When intermetallic La2PtGa7 [P-4m2] is calculated with r2SCAN meta-GGA, the plasma frequency is 3.47 eV, the rms Fermi velocity is 4.89 ×10⁵ m/s, the resistivity times mean free path is 21.9 ×10⁻¹⁶ Ω m², the lowest plasma frequency is 2.57 eV, the highest plasma frequency is 3.84 eV and the resistivity times mean free path along best axis is 18.0 ×10⁻¹⁶ Ω m².

We ran r2SCAN meta-GGA on Ni15ZnSn4 [P4/mmm] and found that its electrons per atom (filled shells, Sn 5p) is 3.0 and its band centre from the Fermi level (filled shells, Sn 5p) is -4.54 eV.

When CH3OSCl [P21/c] is calculated with r2SCAN+rVV10, the electrons per atom (filled shells, S 3p) is 2.5, the band centre from the valence band top (filled shells, S 3p) is -5.06 eV, the electrons per atom (filled shells, Cl 3p) is 5.3 and the band centre from the valence band top (filled shells, Cl 3p) is -2.43 eV.

We ran r2SCAN meta-GGA on intermetallic ZrTaSn [P4/nmm] and found that its plasma frequency is 3.86 eV, its rms Fermi velocity is 5.05 ×10⁵ m/s, its resistivity times mean free path is 18.7 ×10⁻¹⁶ Ω m², its lowest plasma frequency is 2.59 eV, its highest plasma frequency is 4.36 eV and its resistivity times mean free path along best axis is 15.7 ×10⁻¹⁶ Ω m².

When intermetallic VMnRuGa [F-43m] is calculated with r2SCAN meta-GGA, the plasma frequency is 1.86 eV, the rms Fermi velocity is 2.02 ×10⁵ m/s and the resistivity times mean free path is 30.8 ×10⁻¹⁶ Ω m².

When the chromium manganese gallium carbide CrMn3Ga2C2 [P3m1] is calculated with r2SCAN meta-GGA, the bulk modulus is 141 GPa.

We ran r2SCAN meta-GGA on intermetallic YPd2In2 [P2_1/m] and found that its mean Bader charge (Y) is 1.75 e, its mean Bader charge (Pd) is -1.03 e and its mean Bader charge (In) is 0.16 e.

When intermetallic Ca2CuAu3Zn4 [P-4m2] is calculated with r2SCAN meta-GGA, the quadrupole coupling size (Cu) is 7.88 MHz and the highest NQR line (Cu) is 3.94 MHz.

When ordered AlSb0.5P0.5 [I-42d] is calculated with r2SCAN+rVV10, the quadrupole coupling size (Sb) is 21.4 MHz, the highest NQR line (Sb) is 6.42 MHz, the field gradient Vzz (P) is 0.65 ×10²¹ V/m² and the field gradient's asymmetry (P) is 0.00.

We ran r2SCAN+U on KW6O14(PO4)2 [Pm] and found that its states at the Fermi level per eV per atom of its element (W 5d) is 0.18, its states at the Fermi level per eV per atom of its element (P 3p) is 0.003 and its states at the Fermi level per eV per atom of its element (O 2p) is 0.010.

When Mn15Co4Ga [P4/mmm] is calculated with r2SCAN meta-GGA, the mean Bader charge (Mn) is 0.18 e, the mean Bader charge (Co) is -0.54 e and the mean Bader charge (Ga) is -0.51 e.

We ran r2SCAN meta-GGA on intermetallic Fe4NiRh5 [P4/mmm] and found that its unscreened plasma energy of free electrons is 5.04 eV, its least unscreened plasma energy over polarisations is 4.67 eV, its sunlight absorbed by an opaque piece is 39 %, its daylight through a 10 nm film is 15 %, its width of hyperbolic range is 0.00 eV and its mean interband ε2 from 800 to 2500 nm is 32.